Simulation summary

Compound, Symmetry, Case, Theory, Remark, Isotropic ⁴⁷Ti hyperfine coupling a [MHz], Axial ⁴⁷Ti hyperfine coupling b (A∥ = a + 2b) [MHz]
rutile TiO2, P42/mnm, "Mn on Ti's site, charge -2, spin 5/2, about D2h symmetry, nucleus: Ti with 6 O at 1.87 to 1.99 Å, 3.56 Å from the atom with the most spin, mean of 4 alike", r²SCAN on HSE06 geometries, hardly checked against measurements for such a metal; in a test radical the isotropic part was over 25% off the all-electron value, 0.16, -0.16